DFT results

Within PBEsol+DMFT, Mn2CoPd6 [Fmmm] is found to have a computed E_gap of 0.00 eV.